Simulation summary

## wurtzite GaN, iron incorporated on the gallium sublattice, charge 0, spin 5/2, about C3v symmetry, nucleus: Ga with 4 N at 1.94 to 1.95 Å, 3.18 Å from the atom with the most spin, mean of 3 alike
HSE06 hybrid DFT results
remark: the isotropic part lacks core polarization
isotropic hyperfine parameter a(⁶⁹Ga): 6.21 MHz
b(⁶⁹Ga) (axial hf term, A∥ = a + 2b): 0.98 MHz